DFT results

1. organosilicate glass (SiCOH) with one methyl group to each Si (modelled as Si22C22O33H66), one CO molecule, at one cell's lowest site, centred 2.31 Å from the nearest atom of the undisturbed glass, closest contact O to H 2.62 Å: r2SCAN on r2SCAN+rVV10 geometries (remark: not checked against measurements; the glass is a bond-switching model) solution energy (from the free gas, negative if bound) -0.03 eV
2. interstitial Ta in amorphous Ta₂N, relaxed from the largest voids, site-averaged: PBEsol on r2SCAN geometries (remark: not checked against measurements; a learned potential made the glass; the glass settled further at some sites) solution energy (against bulk Ta) -0.13 eV
3. an extra Be atom in amorphous WN, relaxed from the largest voids, mean over sites: r2SCAN (remark: not checked against measurements; a learned potential made the glass; the glass settled further at some sites) solution energy (against bulk Be) -0.79 eV
4. an extra Mg atom in amorphous TaC, relaxed from the largest voids, mean over sites: RPBE on r2SCAN geometries (remark: not checked against measurements; a learned potential made the glass; the glass settled further at some sites) solution energy (against bulk Mg) -0.49 eV
5. interstitial Ru in amorphous Si₂N₂O, charge state 0, ground-state site in each structural model, averaged over models: r2SCAN+rVV10 on r2SCAN geometries (remark: not checked against measurements; a learned potential made the glass; the guest binds to a flaw of the glass in some cells; the glass settled further in some cells) solution energy (against bulk Ru) 2.53 eV, solution energy (against a free Ru atom) -4.14 eV
6. CoSi2 (Fm-3m), Ni on Co's site: PBEsol on r2SCAN geometries (remark: not checked against measurements) solution energy (against bulk Ni and bulk Co) 0.00 eV
7. dititanium nitride (P4₂/mnm), substitutional Ru impurity at the Ti site (Ru_{Ti}): optB86b-vdW on r2SCAN geometries (remark: not checked against measurements) solution energy (against bulk Ru and bulk Ti) 1.91 eV
8. copper dialuminide (I4/mcm), substitutional Ru impurity at the Cu site (Ru_{Cu}), Δμi ≤ 0 and vacancy E_f ≥ 0 as the only bounds on the rich limits, no limits from other compounds: r2SCAN (remark: not checked against measurements) solution energy (Cu-rich, Ru from bulk Ru) -0.89 eV, solution energy (Al-rich, Ru from bulk Ru) -1.37 eV
9. amorphous Ta₂O₅ network, one N2 molecule, most stable site in a single supercell, center 2.55 Å from the nearest unperturbed host atom, shortest guest–host distance d(N–Ta) = 2.50 Å: PBE0-D3(BJ) on r2SCAN+rVV10 geometries (remark: not checked against measurements; a learned potential made the glass) solution energy (from the free gas, negative if bound) 0.22 eV
10. an extra Ti atom in amorphous Ta50N32O18, relaxed from the largest voids, mean over sites: PBEsol on r2SCAN geometries (remark: not checked against measurements; a learned potential made the glass; the glass settled further at some sites) solution energy (against bulk Ti) -1.70 eV
11. zirconium disilicide (Cmcm), one H atom captured by the Zr monovacancy, H with 1 Si and 1 Zr neighbors, including Zr vacancy formation, chemical potentials from gaseous H₂ for H and the pure element for Zr: RPBE on rescaled r2SCAN geometries (remark: not checked against measurements; it has a very soft mode at the vacancy, so its vibrations are rough) solution energy (with zero-point energy from r2SCAN) 4.04 eV
12. interstitial Ir in amorphous TiSi, relaxed from the largest voids, site-averaged: r2SCAN (remark: not checked against measurements; a learned potential made the glass) solution energy (against bulk Ir) -1.49 eV
13. amorphous InGaZnO₄ network, one H2O molecule, most stable site in a single supercell, center 2.01 Å from the nearest unperturbed host atom, shortest guest–host distance d(H–O) = 1.46 Å: rev-vdW-DF2 on r2SCAN+rVV10 geometries (remark: not checked against measurements; a learned potential made the glass; for the intact gas, which may also react with the glass) solution energy (from the free gas, negative if bound) -0.10 eV
14. tungsten disilicide (I4/mmm), Ag at an interstitial site (Agᵢ): r2SCAN (remark: not checked against measurements; may not be converged with the cell's size) solution energy (against bulk Ag) 7.30 eV
15. hydrogenated amorphous Si network (H₁₂Si₁₀₈) in which 10% of the atoms are H, one HCl molecule, most stable site in a single supercell, center 2.52 Å from the nearest unperturbed host atom, shortest guest–host distance d(Cl–H) = 2.56 Å: r2SCAN on r2SCAN+rVV10 geometries (remark: not checked against measurements; a learned potential made the glass; for the intact gas, which may also react with the glass) solution energy (from the free gas, negative if bound) -0.11 eV
16. interstitial Cu in amorphous Ta₅₀C₂₅N₂₅, relaxed from the largest voids, site-averaged: RPBE on r2SCAN geometries (remark: not checked against measurements; a learned potential made the glass) solution energy (against bulk Cu) 0.75 eV
17. amorphous HfAl₂O₅ network, one He atom, most stable site in a single supercell, center 2.24 Å from the nearest unperturbed host atom, shortest guest–host distance d(He–O) = 2.31 Å: rev-vdW-DF2 on r2SCAN+rVV10 geometries (remark: not checked against measurements; a learned potential made the glass) solution energy (from the free gas, negative if bound) 0.49 eV
18. Ti5Si3 (P63/mcm), Al on Si's site, rich limits set by the pure elements or spontaneous vacancies, ignoring other compounds: optB86b-vdW on r2SCAN geometries (remark: not checked against measurements) solution energy (Ti-rich, Al from bulk Al) -0.68 eV, solution energy (Si-rich, Al from bulk Al) 1.38 eV
19. hydrogenated amorphous silicon nitride (a-SiN:H, 20 at.% H, Si₄₄N₆₂H₂₆ supercell), one triplet O2 molecule, most stable site in a single supercell, center 2.55 Å from the nearest unperturbed host atom, shortest guest–host distance d(O–H) = 2.61 Å: PBE0-D3(BJ) on r2SCAN+rVV10 geometries (remark: not checked against measurements; the glass is a bond-switching model; the search can miss sites where the gas takes an electron or reacts) solution energy (from the free gas, negative if bound) -0.26 eV
20. interstitial Ru in amorphous Hf₂Si₂O₅N₂, defect charge +1, EF at mid-gap, mean over cells (lowest-energy site in each): PBEsol on r2SCAN geometries (remark: not checked against measurements; a learned potential made the glass) solution energy (against bulk Ru) 2.98 eV, solution energy (against a free Ru atom) -4.78 eV
21. an extra Cd atom in hydrogenated amorphous silicon carbonitride (SiCN:H) with 39% H, charge +1, Fermi level at mid-gap, mean over cells' lowest sites: r2SCAN+rVV10 on r2SCAN geometries (remark: not checked against measurements; the glass is a bond-switching model; the glass settled further in some cells) solution energy (against bulk Cd) 2.17 eV, solution energy (against a free Cd atom) 0.84 eV
22. interstitial La in amorphous TiN, relaxed from the largest voids, site-averaged: PBEsol on r2SCAN geometries (remark: not checked against measurements; a learned potential made the glass; the glass settled further at some sites) solution energy (against bulk La) -0.86 eV
23. interstitial Ti in amorphous NbN, relaxed from the largest voids, site-averaged: PBEsol on r2SCAN geometries (remark: not checked against measurements; a learned potential made the glass; the glass settled further at some sites) solution energy (against bulk Ti) -1.73 eV
24. hydrogenated amorphous carbon (a-C:H) with 36% H (modelled as C96H54), one Ne atom, at one cell's lowest site, centred 2.71 Å from the nearest atom of the undisturbed glass, closest contact Ne to H 2.72 Å: r2SCAN on r2SCAN+rVV10 geometries (remark: not checked against measurements; the glass is a bond-switching model) solution energy (from the free gas, negative if bound) -0.05 eV